Computed values

AgBiSnS3 (Pmn21)
functional: HSE06 with spin-orbit coupling
Eg (HSE06+SOC): 1.02 eV
VB-edge spin splitting Δv from HSE06: 5 meV
HSE06 valence-band-edge Rashba constant: 0.14 eV Å
proportion of spin along one axis at the top of the valence band (HSE06 functional): 90 %
HSE06-calculated overall uniaxial share of spin polarisation at the valence band edge: 90 %
CB-edge spin splitting Δc from HSE06: 201 meV

ThTiBr8 (Cm)
functional: r2SCAN+rVV10 with independent particles and HSE06's gap, where absorption reaches 1 per μm
remark: by direct transitions alone, 0.26 eV above the indirect gap
photon energy at which the absorption coefficient reaches 1 μm⁻¹: 3.33 eV